Computed values

Calculations on layered hexagonal (held flat) GaN with Sc on 16.7% of the cation sites (clamped to the wurtzite phase's (0001) plane at +3% biaxial strain, one quasi-random Ga40Sc8N48 cell) with LDA (remark: not checked against measurements) yield a lattice constant a of 3.304 Å and a lattice constant c of 4.654 Å.
With r2SCAN+rVV10, we obtain for the Ca₂ZrO₄ member of the Ruddlesden-Popper homologous series ((001) thin film, -2% biaxial epitaxial strain, Pbca symmetry, a ≤ b along the ideal Ruddlesden-Popper cell axes) (remark: not checked against measurements) a lattice constant a of 3.969 Å, a lattice constant b of 3.969 Å, a lattice constant c of 12.037 Å, a volume per formula unit of 94.81 Å³ and a mean bond angle at the anions that join octahedra of 145.3 degrees.